Computed values

Calculations on the C(Si)–N(C) pair in 3C-SiC (3C polytype, charge 0, C3v symmetry) with HSE06 at r2SCAN's lattice yield an average C–C bond length over 3 bonds to the defect C of 1.568 Å and an average N–Si bond length over 3 bonds to the defect N of 1.774 Å.